alpha-copper metavanadate (P-1) / r2SCAN+U+rVV10 / net magnetization 0.0 μB per atom
tetragonal ZrCo2Si2 (I4/mmm) / GGA-PBEsol / net magnetization 0.0 μB per atom
Rb3GdBr6 (C2) / r²SCAN (remark: the magnetic order is undecided) / net magnetization 0.7 μB per atom
monoclinic Tb2NiIr (P2_1/m) / r²SCAN (remark: 4f moments left out) / net magnetization 0.0 μB per atom
cubic Sc2CoZn (Fm-3m) / r²SCAN / net magnetization 0.1 μB per atom
tetragonal TiCoPt2 (P4/mmm) / r²SCAN / net magnetization 0.0 μB per atom
orthorhombic Ti4Ni2As3 (Amm2) / r2SCAN+rVV10 / net magnetization 0.0 μB per atom
Li2Tl (Cmcm) / r²SCAN / net magnetization 0.0 μB per atom
rhombohedral lanthanum gallate (R-3c) / r²SCAN / net magnetization 0.0 μB per atom
defect chalcopyrite cadmium indium telluride / r²SCAN / net magnetization 0.0 μB per atom
monoclinic Ag2HgGeTe3S (Cm) / r2SCANh / net magnetization 0.0 μB per atom
orthorhombic Pb3ZrTi2O9 (Pmm2) / r²SCAN / net magnetization 0.0 μB per atom